Computed values

gas-phase dissociative electron attachment e⁻ + Si(CH2Ph)Cl3 → SiCl3 + CH2Ph⁻; ωB97M-V//ωB97X-D3(BJ) (remark: not checked against measurements); reaction threshold energy from thermochemistry at 0 K 2.68 eV